DFT results

ZnEt2 adsorbed on 4H-SiC(0001), with one OH on each top Si atom, coverage 0.56 per nm², intact by r²SCAN+rVV10 (remark: an idealized termination) => net Bader charge on the adsorbate 0.02 e, vacuum level shift on adsorption 0.02 eV
the gas-phase reaction VF4 + H2O → VF3(OH) + HF by transition-state theory on PBE0-D3(BJ) (remark: not checked against measurements; the saddle lies below the separated products; the barrier from the reactants' complex may be much higher) => log10 of the rate per molecule in s⁻¹ under 100 Pa of the co-reactant (200 °C) 0.1, log10 of the rate per molecule in s⁻¹ under 100 Pa of the co-reactant (300 °C) 0.6, log10 of the rate per molecule in s⁻¹ under 100 Pa of the co-reactant (400 °C) 0.9
aqueous-phase Si–F bond breaking induced by the OH⁻ ion in Si(SiH₃)₃–F (model cluster for halogen-etched silicon), no further explicit waters, etchant at 1 mol/L, associative path by ωB97M-V/SMD//B3LYP-D4 (remark: this method missed its lab check; with so few waters the separated reactants lie too high, so the etchant seems too reactive) => electronic energy of the reactant complex relative to the separated reactants -8.6 kJ/mol, electronic energy of the intermediate relative to the separated reactants (adduct) -114.8 kJ/mol, electronic energy of the second transition state relative to the separated reactants (Si-F breaks) -86.8 kJ/mol, electronic energy of the product complex relative to the separated reactants -97.2 kJ/mol
initially clean amorphous InGaZnO₄ after adsorption of 1.7 HF/nm², removal of one surface atom as H2O(g), A = 1.16 nm² per surface cell by HSE06//r²SCAN+rVV10 (remark: not checked against measurements; a rebuilt layer, which a real surface needn't reach; an upper bound; one patch of a glass that a learned potential made) => removal energy (at the easiest site found, with any ligands taken from the surface) 2.72 eV
unsupported 6-cation-layer ZrO₂ (100) slab cleaved from the monoclinic P21/c phase, surface loading of 2 HCl for every 28 Å² of each face by HSE06 on r²SCAN+rVV10 geometries (remark: this method missed its lab check; sensitive to the arrangement of H; the k-mesh can miss a band edge) => ionisation energy (from the bulk band edge, mean of both faces) 9.41 eV
AlH2(acac) adsorbed on Al/Co-terminated CoAl(110), acac: acetylacetonate by r²SCAN+rVV10//rev-vdW-DF2 (remark: the same calculation in rev-vdW-DF2 missed its lab check; some starts fell apart, so it may be short-lived; the slab's lower magnetic state isn't used) => adsorption energy (negative if bound) -4.02 eV, formation energy (against Al(s), CH4(g), H2O(g) and H2(g)) 0.90 eV
the reaction cyclo[CH2CH2CHCHCH2CHCHCH]* + O* → cyclo[CCH2CH2CHCHCH2CHCH]* + OH* on Rh(211) by rev-vdW-DF2 (remark: this method missed its lab check) => activation barrier from the separately adsorbed reactants 1.17 eV
Si₂₇C₁₈O₄₅H₅₄ model of organosilicate glass (SiCOH) with a methyl-to-silicon ratio of 2:3, one HCl molecule, lowest-energy interstitial site of one cell, centre 2.73 Å from the nearest pristine host atom, shortest contact with the host H···O 1.92 Å by rev-vdW-DF2 on r²SCAN+rVV10 geometries (remark: not checked against measurements; the glass is a bond-switching model) => solution energy (from the free gas, negative if bound) -0.51 eV
gas-phase reaction Nb(NEt2)5 + H2O → Nb(NEt2)4(OH) + HNEt2 by ωB97M(2)//PBE0-D3(BJ) (remark: not checked against measurements; the barrier from the reactants' complex may be much higher) => activation enthalpy at 298 K (one step, from separated reactants) 5.1 kJ/mol
clean (100)-oriented TiN surface, reaction [C4H9S]* + Ru(C6H6)(chd) → [C4H9S]Ru(C6H6)* + chd (Ru(C6H6)(chd) = (benzene)(1,3-cyclohexadiene)ruthenium) at a full inhibitor layer of butanethiol (bound by BuSH → C4H9S* + ½ H2; 5.6 per nm²), less one molecule per cell,, 1.78 nm² surface unit cell, gas-phase pressure of 10 Pa by transition-state theory on optB88-vdW//r²SCAN+rVV10 (remark: not checked against measurements; a higher saddle may lie on the way; from a constrained structure, not a true saddle; the reference layer relaxed to a lower form; with estimated vibrations) => Arrhenius activation energy of the reaction from the adsorbed state (250 °C) 4.17 eV, log10 of the rate constant of the reaction from the adsorbed state in s⁻¹ (250 °C) -27.1, log10 of the reaction probability per collision (250 °C) -38.3
FeSi-type RuSi, C at an interstitial site, growth conditions chosen to minimise the dopant's formation energy, C chemical potential 0 eV referenced to the element by r²SCAN with HSE06 band edges (remark: an unsure finite-size correction; a lower state may be missing; the defect may not keep this charge in a larger cell; not checked against measurements) => formation energy with Fermi level at valence band top (charge +4) 3.86 eV, formation energy with Fermi level at valence band top (charge +3) 3.66 eV
a-GaZnO (Ga:Zn = 1:2), O atom (bonded to 1 Ga and 3 Zn; 3.69 Å from the defect) at interstitial H (charge +1; as a hydroxyl; nearest metals Zn at 2.5 Å, Zn at 2.5 Å, Zn at 2.5 Å, Zn at 2.9 Å and Ga at 2.9 Å) by LAK on r²SCAN geometries (remark: such values missed their lab check; a learned potential made the glass) => quadrupole coupling C_Q of ¹⁷O 3.02 MHz
low quartz (SiO₂), Mg interstitial migration, path: the lowest for long-range travel along one line, charge +2 by r²SCAN (remark: not checked against measurements) => migration barrier 0.11 eV, migration volume (positive if pressure raises the barrier) 0.8 Å³, slope of the migration barrier with tensile biaxial strain in the (001) plane 13 meV/%, slope of the migration barrier with tensile strain under uniaxial stress along [100] (minimum over orientations) -10 meV/%, slope of the migration barrier with tensile strain under uniaxial stress along [100] (maximum over orientations) 17 meV/%
non-crystalline In–Ga–Zn oxide with [In]:[Ga]:[Zn] = 10:1:1, O atom (bonded to 3 In at 2.01 to 2.17 Å), defect-free quenched configuration #3 by r²SCAN (remark: such values missed their lab check; a learned potential made the glass) => quadrupole coupling C_Q of ¹⁷O 5.40 MHz, field-gradient asymmetry η 0.62
sinoite (Si₂N₂O), B replacing Si, charge 0, spin 1/2, about C1 symmetry, nucleus: O with 1 B at 1.45 Å and 1 Si at 1.62 Å, 2.45 Å from the atom with the most spin by r²SCAN on HSE06 geometries (remark: in a test radical the isotropic part was over 25% off the all-electron value) => isotropic ¹⁷O hyperfine coupling a -17.5 MHz, axial ¹⁷O hyperfine coupling b (A∥ = a + 2b) -9.31 MHz
wurtzite GaN (P63mc), interstitial Fe, in its lowest form at each charge by DD-r²SCAN (remark: not checked against measurements) => lowest principal value of the elastic dipole (positive if it expands the crystal) (charge +1, Fermi level at the valence band top) 10.6 eV, middle principal value of the elastic dipole (positive if it expands the crystal) (charge +1, Fermi level at the valence band top) 16.9 eV, highest principal value of the elastic dipole (positive if it expands the crystal) (charge +1, Fermi level at the valence band top) 16.9 eV